Calculated properties

Crystal & Symmetry & Case & Functional & Remark & Result \\
\hline
As$_{16}$Cd$_7$W & I222, No. 23 & - & r²SCAN+rVV10 & - & mass per unit volume 6.20 g/cc; ΔE vs. competing phases 152 meV/atom; cohesion energy 2.75 eV atom⁻¹ \\
O$_4$SrZn$_3$ & Cmc2$_1$, No. 36 & - & r²SCAN+rVV10 & - & net magnetic moment μ 0.00 μB/atom \\
Hf3Cu2Ag & P4/nmm & - & r²SCAN & the magnetic order is undecided & net magnetic moment μ 0.19 μB/atom \\
ordered Sn$_{0.75}$Ge$_{0.25}$ & I$\bar{4}$2d, No. 122 & - & r²SCAN & - & net magnetic moment μ 0.00 μB/atom \\
Mg$_{13}$S$_{12}$Te & C2/m, No. 12 & - & r²SCAN & - & bulk modulus B 71 GPa \\
Sr2Ca2NiFeMo2O12 & P21/c & - & r²SCAN & - & bulk modulus B 158 GPa \\
Ba4SrH4(CN2)3 & P4/mbm & gap: HSE06, wavelength: 589, thickness: 500 & an independent-particle absorption spectrum (r²SCAN, shifted to HSE06's gap) & - & calculated absorption onset relative to the band gap 0.64 eV; n at 589 nm 1.96; birefringence at 589 nm 0.168 \\
Dy4Mg7Ge6 & C2/m & (100) surface, another cut & r²SCAN & - & surface energy 0.90 J m⁻² \\
LaNaO$_6$Ti$_2$ & R32, No. 155 & - & G0W0 from r²SCAN (with r²SCAN's spin-orbit coupling added) & - & calculated minimum direct band gap (G0W0+SOC) 3.88 eV; calculated E$_g$,dir − E$_g$ (G0W0+SOC) 0.08 eV \\
Pd$_3$Se$_4$ & Fd$\bar{3}$m, No. 227 & (311)-oriented surface & r²SCAN & - & work function Φ 5.44 eV \\
Ba4MnO6 & I4/mmm & - & r²SCAN & - & shear elastic modulus 48 GPa; Young's modulus of elasticity 122 GPa \\
Nb6AgBi & Pm-3 & - & r²SCAN & - & mass per unit volume 9.78 g/cc; ΔE vs. competing phases 156 meV/atom; cohesion energy 5.34 eV atom⁻¹; density of states at the Fermi level 1.37 per eV per atom \\
BrPS$_2$Zn$_4$ & I$\bar{4}$2m, No. 121 & (101)-oriented surface & r²SCAN & - & surface energy 0.42 J m⁻² \\
CsThPa2O3N3 & C2/m & (001) surface & r²SCAN+rVV10 & may be polar & surface energy 0.83 J m⁻² \\
ordered Hf$_{0.5}$Ti$_{0.5}$Tl & I4/mmm, No. 139 & - & r²SCAN & - & formation energy 0.07 eV atom⁻¹ \\
Ir3Si4 & Pnma & (210) surface & r²SCAN & - & work function Φ 4.87 eV \\